{"compound": "matlockite-type BaHCl", "method": "r2SCAN meta-GGA", "ΔE_f [eV/atom]": -1.86}